DFT results

Crystal	Case	Functional	Remark	Ground-state IAO charge of Si [e]
orthorhombic Hf0.5Zr0.5O2(100) on amorphous SiO2	Si atom (bonded to 4 O at 1.60 to 1.65 Å; 3.0 Å from the defect's centre; 1.0 Å into the amorphous SiO2 from the interface) at an O vacancy with 2 La in place of Hf and Zr beside it (charge 0; 0.8 Å into the orthorhombic Hf0.5Zr0.5O2 from the interface) in a stack	DFT-HSE06	one small model of the interface; the alloy is an ordered stand-in; includes a wider rearrangement of the stack; atoms move off their sites	1.75